Computed values

Formula & Space group & System & experimental value & Functional & Calculated band gap [eV] \\
\hline
AgAuGeO₂ & C2/c & on the lattice of AgAuSnO2 & - & B1WC & 2.25 \\
HgI2 & C2/m & on the lattice of CdI2 & unstrained HgI2 (tetragonal, P42/nmc): band gap 2.13 eV (300 K, direct) & HISS & 2.08 \\
CrTi₅ZrN₇ & R3m & - & - & PBEsol+DMFT & 0.00 \\
Ir₅Ni & Amm2 & at 4 GPa & - & LAK & 0.00 \\
C₄H₆Cl₁₀Si₄ & P1̄ & at 2 GPa & - & rVV10 & 4.86 \\
ordered SnTe₀.₂₅S₁.₇₅ & P3m1 & -1.5% biaxial strain in the (0001) plane & - & HISS & 1.60 \\
ZrSc₅AlAs₂ & Amm2 & - & - & DFT-r2SCAN & 0.00 \\
Ta₆MoW₄Ir & Imm2 & - & - & DFT-HSE06 & 0.00 \\